Calculated properties

At the RPBE-D3//r²SCAN+rVV10 level, SiMe4 adsorbed on fluorinated monoclinic HfO2(001), with 7.6 bridging F per nm² (not dissociated, surface concentration 0.95E14 cm-2) (remark: not checked against measurements; one of several forms of this termination; the surface is metastable, as it has a lower form) shows an adsorption energy, defined as E(adsorbate/surface) − E(surface) − E(free adsorbate) of -0.52 eV.
According to rev-vdW-DF2//r²SCAN+rVV10, the reaction Ru(PhEt)(Et-chd·H)* + H2 → Ru(Et-chd·H)(H2)* + PhEt on Cu2O(100) with 5.6 bridging OH per nm² (a model of copper's native oxide), carrying the product of O-H* + Ru(PhEt)(Et-chd) → O-Ru(PhEt)(Et-chd·H)* (1.43 nm² cell) (remark: not checked against measurements; a lower path may exist; from a constrained structure, not a true saddle) has an energy barrier with respect to the adsorbed state of 0.84 eV and an apparent barrier (transition state vs. separated reactants) of 0.75 eV.
According to PBEsol on HSE06 geometries, the point defect Ru_In in c-indium(III) oxide (charge +2, spin 3/2, on the In site with 6 O at a mean 2.18 Å, about S6 symmetry, nucleus: In with 6 O at 2.17 to 2.23 Å, 5.08 Å from the atom with the most spin, mean of 6 alike) has a ¹¹⁵In nuclear quadrupole coupling constant of 152 MHz and a net spin within the atom's Voronoi cell of 0.000 electrons.
According to r²SCAN ΔSCF on r²SCAN+rVV10 geometries, a surface Ti atom (bonded to 5 N, and to N of the adsorbate; 0.1 Å below the adsorbate-free surface's top heavy atom; one of 2 alike) beside the adsorbed product of the step Hf(NEtMe)4 → Hf(NEtMe)3* + NEtMe* on pristine TiN (100) facet (adsorbed at an areal density of 0.86/nm²) (remark: its lab check passed, but had no case like this; the product may have lower forms) has a Ti 2p3/2 chemical shift referenced to the substrate's own Ti 2p3/2 line of -0.10 eV, an initial-state term of ΔE_B(Ti 2p3/2) relative to the substrate line of -0.09 eV and a final-state contribution to the Ti 2p3/2 core-level shift relative to the substrate peak of -0.01 eV.
According to HSE, O vacancy in the vicinity of the a-SiO₂/a-Hf₀.₅Zr₀.₅O₂ interface (within a-SiO₂, 3.1 Å beyond interface 1, first shell of 2 Si) (remark: one site in one model; this method missed its lab check) has an isotropic Si-29 hyperfine coupling constant of the atom with the largest spin density, charge state +1 of -1260.2 MHz.
At the transition-state theory on rev-vdW-DF2//r²SCAN+rVV10 level, the reaction IMe → C5H7N2* + H* (by C-H scission; IMe = 1,3-dimethylimidazol-2-ylidene) on bare W(110) (1.13 nm² cell, gas at 10 Pa) (remark: this method missed its lab check on sticking probabilities) shows an Arrhenius activation energy for reaction from the adsorbed state (250 °C) of 0.86 eV, a log10 k_fwd (k_fwd in s⁻¹, adsorbed reactant) at 250 °C of 4.3, a common logarithm of the rate coefficient for the reverse process (per second) at 250 °C of 0.9 and a lg of the reactive collision probability at the surface at 250 °C of 0.0.
According to HISS, oxygen interstitial (O_i) in amorphous In-Zn oxide with In:Zn = 1:3 (E_F at the CBM, referenced to ½O₂) (remark: a learned potential made the glass; not checked against measurements, and a related check on crystals missed) has a standard deviation of the defect formation energy across sites (q = 0) of 0.15 eV and a standard deviation of the defect formation energy across sites (q = -2) of 0.29 eV.
At the r²SCAN level, SrSnP (P4/nmm) (r2SCAN structure) (remark: without dispersion, so weakly bound layers or chains may lie too far apart) shows a specific Sharvin conductance, (001) plane of 0.143 ×10¹⁵ S/m², a specific Sharvin conductance, (100) plane of 0.351 ×10¹⁵ S/m², a specific Sharvin conductance, (110) plane of 0.328 ×10¹⁵ S/m², a specific Sharvin conductance, (101) plane of 0.321 ×10¹⁵ S/m² and a specific Sharvin conductance, (111) plane of 0.315 ×10¹⁵ S/m².
According to HSE06 on r²SCAN geometries, a Ga atom (bonded to 4 O; 3.78 Å from the defect) at interstitial H (charge -1; as a hydroxyl; nearest metals Ga at 2.5 Å, Ga at 2.6 Å, Ga at 2.6 Å, Ga at 2.7 Å and Ga at 3.0 Å) in amorphous Ga₂O₃ (remark: such values missed their lab check; a learned potential made the glass; metals trap two of the electrons, and in HSE06 such forms are almost never as stable as charge +1) has a gallium-71 quadrupolar coupling C_Q of -10.7 MHz.
According to RPBE-D3//r²SCAN+rVV10, SiCl2 adsorbed on α-cristobalite SiO2(101) with 2.4 OSiMe3 and 2.4 OH per nm² (coverage 0.61 per nm², intact) (remark: not checked against measurements; distant slab atoms move, so it may depend on the cell's size; one of several forms of this termination; at best metastable, as a reacted form is lower in r2SCAN+rVV10) has an adsorption energy, defined as E(adsorbate/surface) − E(surface) − E(free adsorbate) of -0.52 eV.
At the rev-vdW-DF2 level, Te_Se point defect in suspended monolayer 1T-HfSe₂ shows a stable charge state at midgap Fermi level of 0.00 e.
At the ωB97M-V//r²SCAN+rVV10 level, the reaction Ru(tmm)(CO)3 → Ru(tmm)(CO)2* + CO (Ru(tmm)(CO)3 = tricarbonyl(trimethylenemethane)ruthenium) on AlN(0001) with 0.75 ML NH₂ + 0.25 ML NH₃ on the surface Al atoms (A = 1.00 nm² per cell) (remark: not checked against measurements; the polar slab has an unscreened field) shows an energy of the adsorbed products relative to the separated reactants of 0.26 eV, a reaction energy from the separated reactants to the separated products of 0.45 eV and a product desorption energy of 0.18 eV.